Computed values

With rev-vdW-DF2//r2SCAN+rVV10, we obtain for the reaction O-H* + Si(OEt)4 + H2O → O-Si(OEt)3* + EtOH + H2O (first ligand exchange) on (101) surface of α-cristobalite SiO$_{2}$ with 4.9 Q³ silanols per nm² (simulation cell of area 1.63 nm²) (remark: r2SCAN+rVV10 missed its lab check on barriers; a higher saddle may lie on the way) a ΔE‡ relative to the adsorbed reactants of 1.24 eV, a transition-state energy relative to the separated reactants of -0.72 eV and a reverse barrier from the adsorbed products of 1.10 eV.
Calculations on the NbSi$_{2}$(10$\bar{1}$2) surface reaction Si$_{2}$Cl$_{6}$* → SiCl$_{2}$SiCl$_{3}$* + Cl* (Si-terminated slab, 13.7 at./nm² of preadsorbed Si) (A = 1.53 nm²) with r2SCAN+rVV10//rev-vdW-DF2 (remark: the same calculation in rev-vdW-DF2 missed its lab check on clean surfaces' barriers; the layer has a lower arrangement that the search missed) yield a barrier height from the adsorbed reactant to the transition state of 0.29 eV and an E$_{TS}$ relative to the gas-phase reactant of -0.30 eV.
Calculations on the aqueous cleavage of the In-O bond of In(OH)$_{2}$(H$_{2}$O)-OGa(OH)$_{2}$(H$_{2}$O) (a cluster model of an oxide of In, Ga, Zn or Sn, such as IGZO or ITO) by HF$_{2}$⁻ (3 extra explicit H2O, [etchant] = 1 M, incoming ligand coordinates to the metal first) with PBE0-D3(BJ)/SMD//B3LYP-D4 (remark: this method missed its lab check; includes the metal's uptake of water; the metal may hold too few waters; forms with a further bridge, which can be much lower, were left out) yield a ΔG of TS2 vs. separated reactants (In–F formation, 25 °C) of -22.1 kJ/mol.
Calculations on the V_N–O complex in molybdenum mononitride (space group No. 62) (O neighboring 6 Mo and 3 N, vacancy creation included, reference states: O$_{2}$(g) for added O, elemental nitrogen for removed N) with DFT (r2SCAN) (remark: not checked against measurements; the defect's cell may have distorted, which slightly raises its energy) yield a solution energy without ZPE correction of -1.45 eV and a dissolution energy including zero-point vibrational energy of -1.43 eV.